First-principles data

PBEsol run on GaAlN2 (Pmc21), (010) surface, 16.3 Å film finished: electron affinity = 3.5 eV
PBE run on STeW (No. 160), two-dimensional crystal, 2-layer stack (remark: doubtful) finished: ionization potential = 5.7 eV
LDA run on ordered NiGe0.5Si0.5 (No. 26), (010)-oriented surface, 16.9 Å slab finished: density of states at the Fermi level = 0.456 states/eV per atom
PET-OMAD-S (machine-learned potential) run on WNb3S7Se (P3m1), neutral S vacancy (site 3 of 7), 36-atom cell, from the pure elements (remark: doubtful: it includes the strain energy of another functional's geometry) finished: formation energy = 2.8 eV